We ran ωB97M-V/SMD//B3LYP-D4 on the aqueous Si-Si cleavage reaction between NH3 and the Si(SiH3)(OH)2-SiH3 cluster model of silicon (3 further explicit waters, etchant at 1 mol/L, an alternative to the lowest path found, associative path) (remark: this method missed its lab check) and found that its Gibbs energy barrier at 25 °C (largest rise from the reactants or any minimum reached first) is 92.6 kJ/mol. We ran ωB97M-V/SMD//B3LYP-D4 on the aqueous cleavage of the Ge-Ge bond of Ge(GeH3)3-GeH3 (a cluster model of germanium) by F⁻ (3 further explicit waters, etchant at 1 mol/L, direct path with no adduct) (remark: this method missed its lab check; ωB97M-V's barriers for Ge and SiGe are far above those from measured etch rates) and found that its Gibbs energy barrier at 25 °C (largest rise from the reactants or any minimum reached first) is 169.9 kJ/mol, its log10 of the Eyring rate per bond in s⁻¹ (25 °C, 1 mol/L of etchant) is -17.0 and its log10 of the second-order Eyring rate constant per bond in L mol⁻¹ s⁻¹ (25 °C, dilute limit) is -17.0. We ran ωB97M-V/SMD//B3LYP-D4 on aqueous Si-Ge oxidation by CH3CO3H (SiGe cluster model: SiF3-GeH3) (3 further explicit waters, etchant at 1 mol/L, multistep oxidation) (remark: this method missed its lab check; ωB97M-V's barriers for Ge and SiGe are far above those from measured etch rates) and found that its Gibbs energy barrier at 25 °C (largest rise from the reactants or any minimum reached first) is 49.5 kJ/mol, its log10 of the Eyring rate per bond in s⁻¹ (25 °C, 1 mol/L of etchant) is 4.1 and its log10 of the second-order Eyring rate constant per bond in L mol⁻¹ s⁻¹ (25 °C, dilute limit) is 4.1. We ran ωB97M-V/C-PCM//B3LYP-D4 on the aqueous oxidation of the Si-Si bond of Si(SiH3)(SnH3)(OH)-SiH3 (a cluster model of SiGeSn) by peracetic acid (3 further explicit waters, etchant at 1 mol/L, multistep oxidation) (remark: this method missed its lab check) and found that its Gibbs energy barrier at 25 °C (largest rise from the reactants or any minimum reached first) is 93.8 kJ/mol and its log10 of the Eyring rate per bond in s⁻¹ (25 °C, 1 mol/L of etchant) is -3.6. We ran r2SCAN-D4/SMD//B3LYP-D4 on silicon–carbon bond scission by the HF2⁻ ion in water for SiC or SiCO modeled as the cluster Si(OH)2F-CH2SiH3 (3 further explicit waters, etchant at 1 mol/L, associative path) (remark: this method missed its lab check) and found that its Gibbs energy barrier at 25 °C (largest rise from the reactants or any minimum reached first) is 121.5 kJ/mol and its log10 of the Eyring rate per bond in s⁻¹ (25 °C, 1 mol/L of etchant) is -8.5. When the aqueous cleavage of the Si-O bond of Si(OSiH3)3-OSiH3 (a cluster model of SiO2) by acid hydrolysis with H3O⁺ (3 further explicit waters, etchant at 1 mol/L, associative path) is calculated with ωB97M-V/SMD//B3LYP-D4 (remark: this method missed its lab check; the vibrations don't confirm a saddle; probably too high, as the hydronium must stay beside the bond), the Gibbs energy barrier at 25 °C (largest rise from the reactants or any minimum reached first) is 98.9 kJ/mol, the log10 of the Eyring rate per bond in s⁻¹ (25 °C, 1 mol/L of etchant) is -4.5 and the log10 of the second-order Eyring rate constant per bond in L mol⁻¹ s⁻¹ (25 °C, dilute limit) is -4.5. When the H3PO4-mediated splitting of the Hf–O bond in the Hf(OH)3-OSi(OH)3 cluster model of hafnium silicate in aqueous media (3 further explicit waters, etchant at 1 mol/L, a path on which the metal first binds the new group) is calculated with ωB97M-V/C-PCM//B3LYP-D4 (remark: this method missed its lab check; the metal has fewer neighbors than in many solids, so may react far more easily than its film; the metal may hold too few waters; ωB97M-V's barriers on metals are below measured ones; forms with a further bridge, which can be much lower, were left out), the Gibbs energy barrier at 25 °C (largest rise from the reactants or any minimum reached first, even off the path) is 54.8 kJ/mol and the log10 of the Eyring rate per bond in s⁻¹ (25 °C, 1 mol/L of etchant) is 3.2. We ran DLPNO-CCSD(T)/CBS//B3LYP-D4 plus ωB97M-V/SMD solvation on Si–N bond cleavage by aqueous HF2⁻ in the silicon nitride cluster model Si(NH2)3-NHSiH3 (3 further explicit waters, etchant at 1 mol/L, an alternative to the lowest path found, associative path) (remark: this method missed its lab check; ωB97M-V's Si-N barriers are far below those from measured etch rates) and found that its Gibbs energy barrier at 25 °C (largest rise from the reactants or any minimum reached first) is 78.6 kJ/mol.